monoclinic AuLaBaTe3 [P2_1/m], neutral tellurium monovacancy (next to 2 Ba and 3 La), 24-atom cell; GGA-PBEsol (remark: doubtful: the moment doesn't fit the electron count, so bands are partly filled on this k-mesh); total spin moment per cell: 1.25 μB; highest spin moment of any atom: 0.103 μB
trigonal cobalt(II) fluorosulfate [P-3], neutral fluorine monovacancy, 33-atom cell; rVV10; total spin moment per cell: 8 μB; highest spin moment of any atom: 2.492 μB